Fe2As2N3Br3 (P1), on the lattice of Fe2P2N3Br3 | HSE06 hybrid DFT | magnetic moment per atom 0.00 μB/atom
monoclinic Au2HgSSe3Si (Cm, #8) | HSE06 hybrid DFT | threshold energy for strong absorption (10 per micrometer) 2.830 eV | reflectance (589 nm) 23.99 % | n at 589 nm 2.918 | extinction coefficient k at 589 nm 0.078 | n at 193 nm 1.994 | extinction coefficient k at 193 nm 1.636
Ru3Mo4 (I4/mmm) | HSE06 hybrid DFT (remark: doubtful: the cell is unstable against strain in DFT) | elastic stiffness coefficient c44 107.4 GPa | Poisson's ratio (Hill) 0.356 | polycrystalline longitudinal sound velocity 6.019 km/s | S-wave velocity of the polycrystalline material 2.846 km/s | Debye temperature from elastic wave velocities 388.3 K
rhombohedral MgO3Ti (R-3c, #167) | r2SCAN meta-GGA | threshold energy for strong absorption (10 per micrometer) 3.251 eV | reflectance (589 nm) 18.24 % | n at 589 nm 2.491 | extinction coefficient k at 589 nm 0.000 | n at 193 nm 2.036 | extinction coefficient k at 193 nm 1.067; vs observed: MgO3Ti (geikielite (hexagonal), R-3): refractive index 2.19 (mean index)